* TiPt4Zn2Ga (space group P4/mmm): r2SCAN (ρλ)_max (worst transport axis) 194 ×10⁻¹⁶ Ω m²
* Ca2Ni7GaP3 (space group I-4m2): r2SCAN (ρλ)_max (worst transport axis) 160 ×10⁻¹⁶ Ω m²
* La2Ni3PtSi4 (space group P-4m2): r2SCAN (ρλ)_max (worst transport axis) 23.6 ×10⁻¹⁶ Ω m²
* Ca$_2$Pd$_2$Ga (space group C2/c, monoclinic): r2SCAN (ρλ)_max (worst transport axis) 51.7 ×10⁻¹⁶ Ω m²
* Y$_5$Mg$_4$Zn (space group P4/mmm, tetragonal): r2SCAN (ρλ)_max (worst transport axis) 21.7 ×10⁻¹⁶ Ω m², spin polarization P of the electric current 13 %
* UAl (space group Pmma): r2SCAN (ρλ)_max (worst transport axis) 14.7 ×10⁻¹⁶ Ω m²
* CaCoIrAs2 (space group I-4m2): r2SCAN (ρλ)_max (worst transport axis) 30.1 ×10⁻¹⁶ Ω m²
* Tm$_3$Cu$_4$Ge$_4$ (space group Immm, orthorhombic): r2SCAN (ρλ)_max (worst transport axis) 45.9 ×10⁻¹⁶ Ω m²
* CaCuGa$_6$ (space group P4/mmm, tetragonal): r2SCAN (ρλ)_max (worst transport axis) 26.0 ×10⁻¹⁶ Ω m²
* La$_3$PtSi$_3$ (space group Imm2, orthorhombic): r2SCAN (ρλ)_max (worst transport axis) 139 ×10⁻¹⁶ Ω m², spin polarization P of the electric current 15 %
* PaUS$_4$ (space group I4$_1$/amd, tetragonal): r2SCAN (ρλ)_max (worst transport axis) 234 ×10⁻¹⁶ Ω m², spin polarization P of the electric current 100 %
* Mg3Rh2Ag (space group Cmmm): r2SCAN (ρλ)_max (worst transport axis) 24.1 ×10⁻¹⁶ Ω m²